* bixbyite Sc2O3, chromium interstitial defect (Cr_i): DFT-r2SCAN (remark: a lower state may be missing) local magnetic moment on the Cr atom in charge state +5, within its PAW sphere 1.09 μ_B, local magnetic moment on the Cr atom in charge state +4, within its PAW sphere 1.76 μ_B, local magnetic moment on the Cr atom in charge state +3, within its PAW sphere 2.49 μ_B, local magnetic moment on the Cr atom in charge state +2, within its PAW sphere 1.72 μ_B, local magnetic moment on the Cr atom in charge state +1, within its PAW sphere 0.92 μ_B
* rhombohedral BaTiO3, chromium interstitial defect (Cr_i): DFT-r2SCAN (remark: a lower state may be missing) local magnetic moment on the Cr atom in charge state +4, within its PAW sphere 1.69 μ_B, local magnetic moment on the Cr atom in charge state +3, within its PAW sphere 2.43 μ_B, local magnetic moment on the Cr atom in charge state +2, within its PAW sphere 3.10 μ_B
* YAl3N4 [Cm], Cr on Al's site, an ordered alloy, on the 2a site with 4 N neighbours at a mean 1.95 Å: DFT-r2SCAN local magnetic moment on the Cr atom in charge state +1, within its PAW sphere 1.83 μ_B, local magnetic moment on the Cr atom in charge state 0, within its PAW sphere 2.55 μ_B, local magnetic moment on the Cr atom in charge state -1, within its PAW sphere 3.16 μ_B
* tetragonal PbTiO3, chromium substituting for titanium (CrTi): DFT-r2SCAN local magnetic moment on the Cr atom in charge state -1, within its PAW sphere 2.57 μ_B